GaAl₂InPSb₃ [No. 8]
functional: PET-OMat-S (machine-learned potential)
modulus of rigidity (Hill average): 27.29 GPa
VRH Young's modulus: 69.18 GPa
frequency of the highest optical mode at Γ in the computed cell: 347.6 cm-1
mixing enthalpy with respect to R3m InGa₃PSb₃ and R3m InAl₃PSb₃: 0.694 meV/atom
VRH Poisson's ratio: 0.267
theoretical Vickers hardness (H_v, empirical model): 4.121 GPa